We ran DFT-LDA on a 2D slab of TiSn4Se10 (C2/m, No. 12) (1 layer) and found that its D(E) averaged from about 0.2 eV below to about 0.2 eV above EF is 0.154 states/eV per atom.
When the (100) surface of FeRhPd (P4/nmm) (6.7 Å film) is calculated with DFT (r2SCAN), the D(E) averaged from about 0.2 eV below to about 0.2 eV above EF is 0.779 states/eV per atom, the spin polarization around the Fermi energy is -27.80 % and the largest on-site spin moment is 3.350 μB.
We ran DFT-LDA on the (100) face of Np2Pt2In (P4/mbm, No. 127) (7.6 Å film) (remark: not the ground state) and found that its D(E) averaged from about 0.2 eV below to about 0.2 eV above EF is 3.590 states/eV per atom, its spin polarization around the Fermi energy is 82.51 % and its largest on-site spin moment is 3.672 μB.
We ran r2SCAN+rVV10 on the (11-20) face of Zr2Ni3CuGa2 (P3m1, No. 156) (4.1 Å film) and found that its D(E) averaged from about 0.2 eV below to about 0.2 eV above EF is 0.780 states/eV per atom.
We ran DFT (PBEsol) on a thin film exposing the (101) face of Mn2Co4Ga2C (about 8 Å thick (on the ordered crystal's own axes), with Rh for the outermost Co) and found that its D(E) averaged from about 0.2 eV below to about 0.2 eV above EF is 0.646 states/eV per atom, its spin polarization around the Fermi energy is 17.53 % and its largest on-site spin moment is 2.894 μB.
We ran optB86b-vdW on the (111) surface of VPd3 (Pm-3m) (11.1 Å film) and found that its D(E) averaged from about 0.2 eV below to about 0.2 eV above EF is 1.160 states/eV per atom, its spin polarization around the Fermi energy is 61.37 % and its largest on-site spin moment is 1.632 μB.
We ran SG4 on the (100) face of Hf2CoSn (P21/m, No. 11) (16.3 Å film) and found that its D(E) averaged from about 0.2 eV below to about 0.2 eV above EF is 0.807 states/eV per atom.
We ran DFT-LDA on the (001) face of ScSi (Pnma, No. 62) (5.3 Å film) and found that its D(E) averaged from about 0.2 eV below to about 0.2 eV above EF is 1.225 states/eV per atom.
When the (110) face of Ta3Mo2 (I4/mmm, No. 139) (9.1 Å film) is calculated with N12, the D(E) averaged from about 0.2 eV below to about 0.2 eV above EF is 0.870 states/eV per atom.
We ran DFT (PBEsol) on the (111) face of Sc6In2O (Fm-3m, No. 225) (10.3 Å film) and found that its D(E) averaged from about 0.2 eV below to about 0.2 eV above EF is 1.292 states/eV per atom.
When the (11-20) face of MgTi4InN2 (P-6m2, No. 187) (7.6 Å film) is calculated with hybrid DFT (HSE06), the D(E) averaged from about 0.2 eV below to about 0.2 eV above EF is 0.494 states/eV per atom.
When the (10-10) face of TaMnGe (P-62m, No. 189) (22.2 Å film) is calculated with hybrid DFT (HSE06), the D(E) averaged from about 0.2 eV below to about 0.2 eV above EF is 0.290 states/eV per atom, the spin polarization around the Fermi energy is 26.38 % and the largest on-site spin moment is 3.845 μB.